{"compound": "alpha-quartz silica", "system": "complex formed by tin at the silicon position and the oxygen vacancy (SnSi–VO), charge +1, spin 1/2, about C1 symmetry, nucleus: O with 2 Si at 1.62 to 1.63 Å, 3.35 Å from the atom with the most spin", "method": "r2SCAN on HSE06 geometries", "remark": "this charge is never the stable one; in a test radical the isotropic part was over 25% off the all-electron value", "a_iso(¹⁷O) [MHz]": -7.57, "anisotropic part b of the ¹⁷O hyperfine interaction (A∥ = a_iso + 2b) [MHz]": -1.63}
{"compound": "InGaZnO4", "space_group": "P2/m", "system": "Mg on Zn's site next to a vacancy of Zn, Ga and Zn ordered in rows, charge -1, spin 1/2, about C1 symmetry, nucleus: O with 1 Ga at 1.89 Å and 1 Zn at 1.99 Å, with the most spin", "method": "DFT-HSE06", "remark": "this charge is never the stable one", "a_iso(¹⁷O) [MHz]": -47.7, "anisotropic part b of the ¹⁷O hyperfine interaction (A∥ = a_iso + 2b) [MHz]": -127, "quadrupolar coupling constant χ of oxygen-17 [MHz]": -13.8, "EFG asymmetry parameter η": 0.40, "spin density integrated over the atom's Voronoi cell [electrons]": 0.851, "l = 0 projected spin population in the atom's PAW sphere [electrons]": 0.012}
{"compound": "rutile germanium dioxide", "system": "nitrogen at the oxygen position (NO), charge +2, spin 1/2, about C1 symmetry, nucleus: O with 3 Ge at 1.84 to 1.90 Å, 2.47 Å from the atom with the most spin", "method": "DFT-HSE06", "remark": "this charge is never the stable one", "a_iso(¹⁷O) [MHz]": 0.41, "anisotropic part b of the ¹⁷O hyperfine interaction (A∥ = a_iso + 2b) [MHz]": -2.71, "quadrupolar coupling constant χ of oxygen-17 [MHz]": 7.75, "EFG asymmetry parameter η": 0.26, "spin density integrated over the atom's Voronoi cell [electrons]": 0.014, "site-projected net spin of p character (PAW sphere) [electrons]": 0.012}
{"compound": "monoclinic HfO2", "space_group": "P21/c", "system": "N on O's site next to Si on Hf's site, charge 0, spin 1/2, on the O site with 4 Hf at a mean 2.20 Å, about C1 symmetry, nucleus: O with 3 Hf at 2.04 to 2.12 Å, 3.16 Å from the atom with the most spin", "method": "DFT-HSE06", "remark": "this charge is never the stable one", "a_iso(¹⁷O) [MHz]": -2.88, "anisotropic part b of the ¹⁷O hyperfine interaction (A∥ = a_iso + 2b) [MHz]": -2.31, "quadrupolar coupling constant χ of oxygen-17 [MHz]": -0.70, "EFG asymmetry parameter η": 0.17, "spin density integrated over the atom's Voronoi cell [electrons]": 0.014, "site-projected net spin of p character (PAW sphere) [electrons]": 0.010}
{"compound": "HfSiO4", "space_group": "I41/amd", "system": "vacancy of O next to a vacancy of O, charge -3, spin 1/2, about C1 symmetry, nucleus: O with 1 Si at 1.62 Å and 2 Hf at 2.17 to 2.36 Å, 3.7 Å from the atom with the most spin", "method": "r2SCAN on HSE06 geometries", "remark": "in a test radical the isotropic part was over 25% off the all-electron value", "a_iso(¹⁷O) [MHz]": -14.4, "anisotropic part b of the ¹⁷O hyperfine interaction (A∥ = a_iso + 2b) [MHz]": -1.78}
{"compound": "baddeleyite (zirconia)", "system": "complex formed by a native oxygen interstitial and a native oxygen interstitial (O_i–O_i), charge +1, spin 1/2, about C1 symmetry, nucleus: O with 1 O at 1.36 Å and 3 Zr at 2.22 to 2.83 Å, part of the defect and with the most spin", "method": "r2SCAN on HSE06 geometries", "remark": "in a test radical the isotropic part was over 25% off the all-electron value", "a_iso(¹⁷O) [MHz]": -71.5, "anisotropic part b of the ¹⁷O hyperfine interaction (A∥ = a_iso + 2b) [MHz]": -96.6}
{"compound": "alpha-Al2O3", "space_group": "R-3c", "system": "C on Al's site next to a vacancy of Al, charge 0, spin 1, about C1 symmetry, nucleus: O with 4 Al at 1.85 to 2.07 Å, 2.45 Å from the atom with the most spin", "method": "DFT-HSE06", "remark": "the ground state is unsure", "a_iso(¹⁷O) [MHz]": -9.82, "anisotropic part b of the ¹⁷O hyperfine interaction (A∥ = a_iso + 2b) [MHz]": -11.3, "spin density integrated over the atom's Voronoi cell [electrons]": 0.129, "l = 0 projected spin population in the atom's PAW sphere [electrons]": 0.003, "site-projected net spin of p character (PAW sphere) [electrons]": 0.114}
{"compound": "zinc oxide (ZnO)", "system": "phosphorus at the oxygen position (PO), charge 0, spin 1/2, about C1 symmetry, nucleus: O with 4 Zn at 1.97 to 1.99 Å, 3.29 Å from the atom with the most spin", "method": "DFT-HSE06", "a_iso(¹⁷O) [MHz]": -14.9, "anisotropic part b of the ¹⁷O hyperfine interaction (A∥ = a_iso + 2b) [MHz]": -6.34, "quadrupolar coupling constant χ of oxygen-17 [MHz]": -0.56, "EFG asymmetry parameter η": 0.52, "spin density integrated over the atom's Voronoi cell [electrons]": 0.037, "l = 0 projected spin population in the atom's PAW sphere [electrons]": 0.002}